Calculated properties

Calculations on the W–vacancy complex (W<sub>Hf</sub>–V<sub>Hf</sub>) in m-hafnium dioxide (net spin 0 μB at charge 0 and 1 μB at charge -1) with r²SCAN (remark: one charge is never the lowest (negative U); such values missed their lab check) yield a relaxation energy (charge -1, from the geometry of charge 0) of 3.30 eV.

With HISS, we obtain for interstitial B in α-quartz SiO2 (space group P3221) (net spin 0 μB at charge +1 and 1 μB at charge 0, in a metastable form at charge 0) (remark: one charge is never the lowest (negative U); such values missed their lab check) a relaxation energy (charge +1, from the geometry of charge 0) of 1.86 eV, a Huang Rhys factor (charge +1, from the geometry of charge 0) of 72, an effective phonon energy (charge +1, along the +1/0 configuration coordinate) of 22 meV, an effective phonon energy (charge 0, along the +1/0 configuration coordinate) of 22 meV and an emission width at 0 K (hole capture at charge 0) of 0.62 eV.

With DD-r2SCAN, we obtain for interstitial W in α-Al2O3 (space group R-3c) (net spin 1 μB at charge +1 and 0 μB at charge 0) (remark: such values missed their lab check) a relaxation energy (charge +1, from the geometry of charge 0) of 1.15 eV, a Huang Rhys factor (charge +1, from the geometry of charge 0) of 13, an effective phonon energy (charge +1, along the +1/0 configuration coordinate) of 77 meV, a relaxation energy (charge 0, from the geometry of charge +1) of 1.13 eV, a Huang Rhys factor (charge 0, from the geometry of charge +1) of 13 and an effective phonon energy (charge 0, along the +1/0 configuration coordinate) of 76 meV.

With DD-r2SCAN, we obtain for the Mg–H complex (Mg<sub>Si</sub>–H<sub>i</sub>) in β-silicon nitride (net spin 1 μB at charge 0 and 0 μB at charge -1, in a metastable form at charge -1) (remark: such values missed their lab check) a relaxation energy (charge 0, from the geometry of charge -1) of 0.86 eV, a Huang Rhys factor (charge 0, from the geometry of charge -1) of 11, an effective phonon energy (charge 0, along the 0/-1 configuration coordinate) of 70 meV, a relaxation energy (charge -1, from the geometry of charge 0) of 0.99 eV, a Huang Rhys factor (charge -1, from the geometry of charge 0) of 11 and an effective phonon energy (charge -1, along the 0/-1 configuration coordinate) of 80 meV.